AgCuCdSnSe4 (I-4), neutral Se vacancy by DFT (r2SCAN) => change of the net moment by a vacancy 0.00 μB
BiAsTeSe2 (R3m), neutral As vacancy by r²SCAN+rVV10 => change of the net moment by a vacancy 0.00 μB